We ran RPA@r2SCAN on ordered Ta0.75Nb0.25NO (C2) and found that its enthalpy of mixing ΔH_mix from the I41md end members TaNO and NbNO is 0.810 meV per atom.